r²SCAN on r²SCAN+rVV10 geometries gives a surface Co atom (bonded to H and 7 Si; 0.6 Å below the adsorbate-free surface's top heavy atom) beside reacted SiH(NMe2)3 (split into C6H18N3Si (on Co and Si) and H (on Co)) on (111)-oriented CoSi$_2$ with a bare surface ending in the atomic planes Si, Co, Si (coverage 0.91 per nm²) (remark: other products may be lower) a Bader charge on Co in the ground state of -0.94 e and a q$_{Bader}$(Co) with the core hole (hole charge included) of -0.70 e.
r²SCAN on r²SCAN+rVV10 geometries gives a surface Co atom (bonded to 9 Co, and to C of the adsorbate; 0.1 Å above the adsorbate-free surface's top heavy atom; one of 6 alike) beside reacted AlMe3 (split into CH3Al (on Co) and 2 × CH3 (on Co)) on bare Co(0001) (coverage 1.19 per nm²) (remark: other products may be lower) a Bader charge on Co in the ground state of 0.11 e, a q$_{Bader}$(Co) with the core hole (hole charge included) of 0.00 e, a ground-state spin moment localized on Co of 1.80 Bohr magnetons and a Co local spin moment in the core-ionized state of 0.48 Bohr magnetons.